## Sc3RuRh2 (P-3m1, No. 164)
WC results
remark: doubtful: it includes the strain energy of another functional's geometry
alloy formation enthalpy from the Pm-3m parent compounds ScRh and ScRu: -34.08 meV per atom